At the PBEsol+D3 level, In4NP3(11-20) in P3m1, #156 (t_film = 8.0 Å) shows a calculated electronic band gap of 0.9 eV.